{"formula": "rocksalt lithium bromide", "sg": "Fm3̄m, cubic", "case": "geometry optimized with r2SCAN", "experimental value": "cohesive energy 148.7 kcal/mol", "xc": "AFQMC", "cohesive energy [eV per atom]": 3.32}
{"formula": "Ba₂GdInTe₅", "sg": "Cmc2₁, orthorhombic", "xc": "r2SCAN+rVV10", "cohesive energy [eV per atom]": 4.22}
{"formula": "huntite-type YAB", "xc": "r2SCAN+rVV10", "cohesive energy [eV per atom]": 6.88}
{"formula": "monoclinic HfO2", "sg": "P21/c", "experimental value": "cohesive energy 7.6959 eV per atom (monoclinic, 0 K)", "xc": "r2SCAN+rVV10", "cohesive energy [eV per atom]": 7.99}
{"formula": "strontium hexaboride", "sg": "Pm3̄m, cubic", "xc": "r2SCAN+rVV10", "cohesive energy [eV per atom]": 6.21}
{"formula": "NbRh3", "sg": "Pm-3m", "xc": "r2SCAN meta-GGA", "cohesive energy [eV per atom]": 6.24}
{"formula": "vanadyl molybdate", "sg": "P4/n, tetragonal", "xc": "r2SCAN meta-GGA", "cohesive energy [eV per atom]": 5.82}
{"formula": "B2 thallium bromide", "case": "using the r2SCAN-rVV10 relaxed structure", "experimental value": "cohesive energy 2.4 eV per atom", "xc": "AFQMC", "cohesive energy [eV per atom]": 2.84}
{"formula": "cubic barium titanate", "sg": "Pm3̄m, cubic", "xc": "r2SCAN meta-GGA", "cohesive energy [eV per atom]": 6.45}
{"formula": "smithsonite (ZnCO3)", "sg": "R-3c", "case": "on the r2SCAN structure", "xc": "RPA", "cohesive energy [eV per atom]": 4.73}
{"formula": "barium chromate(V)", "sg": "R3̄m, rhombohedral", "xc": "r2SCAN meta-GGA", "cohesive energy [eV per atom]": 5.48}
{"formula": "cubic perovskite cesium calcium chloride", "xc": "r2SCAN meta-GGA", "cohesive energy [eV per atom]": 3.94}